Crystal  Space group  Case  Method  Remark  Result  observed
Ni2CuAgC8N8  Amm2, #38  -  r²SCAN+rVV10  -  energy of formation 0.4 eV/atom  -
SnTe  R-3m  +0.75% biaxial strain in the (0001) plane  r²SCAN+rVV10  -  lattice constant a 4.330 Å; lattice constant c 24.95 Å; density 6.059 g/cm³; mean distance to the nearest neighbour 2.943 Å; shortest distance from Sn to its first shell of neighbours 2.943 Å; longest distance from Sn to its first shell of neighbours 2.943 Å  unstrained SnTe (Fm-3m): density 6.15 g/cm³ (solid at the melting point)
TaRhCu2  I4/mmm, #139  -  PBEsol  -  elastic constant C13 176.2 GPa; elastic constant C33 266.2 GPa; elastic constant C44 128.2 GPa; Drude plasma energy (mean over directions) 4.935 eV; Drude plasma energy (in the basal plane) 5.608 eV; Drude plasma energy (along c) 3.187 eV  -
HfCu2Si2  I4/mmm, #139  -  SevenNet-0 (machine-learned potential)  without LO-TO splitting  top optical phonon 550 cm-1  -
MoCo5  P-62m, #189  -  AM05  -  density of states within about 0.2 eV of the Fermi level 1.194 states/eV per atom; spin polarisation near the Fermi level -18.45 %; largest spin moment on one atom 0.882 μB  -
CuGa2AsS2  I-4m2, #119  -  PET-OMAD-S (machine-learned potential)  without LO-TO splitting  top optical phonon 337 cm-1  -
Mg2Pb2SeTe3  P-4m2, #115  -  r2SCAN  -  volume 39 Å³/atom  -
Ba3PtO4  I4/mmm, #139  ε_biax = +1% in the (001) plane, all other strains zero  LDA  -  energy relative to the unstrained cell 3.964 meV/atom; mean in-plane stress, positive in tension 3.563 GPa  -
CoCN2  P63/mmc  -  LDA  -  density of states within about 0.4 eV of the Fermi level 0.494 states/eV per atom  -
MoCo  P4/mmm, #123  +1% biaxial strain parallel to (001)  PBEsol  without LO-TO splitting  top optical phonon 233 cm-1  -
InGa4N5  I-4m2, #119  -  PET-OMat-S (machine-learned potential)  -  energy of formation -0.4 eV/atom  -
NbIrTiAl  F-43m  -  MACE-MPA-0 (machine-learned potential)  not the ground state  lowest optical phonon at the zone centre (negative if imaginary) 119.3 cm⁻¹  -